Calculated properties

crystal & space group & system & functional & remark & result \\
\hline
Ti15TaS32 & R-3m & - & r²SCAN & - & net magnetization 0.00 Bohr magnetons per atom \\
CdZn$_{4}$Te$_{4}$S & Imm2 & V$_{Cd}^{0}$ center & r2SCAN+rVV10 & unsure & change in total cell magnetization due to one vacancy 0.00 μ_B \\